{"compound": "Sr2ZnAsN", "space_group": "P21/m", "method": "r2SCAN", "first-order pressure coefficient of the electronic gap [meV/GPa]": -14.6, "calculated dE_g/d ln V [eV]": 0.81, "calculated change in the smallest direct energy gap per unit volumetric strain [eV]": -4.30, "bulk modulus (K) [GPa]": 55.4}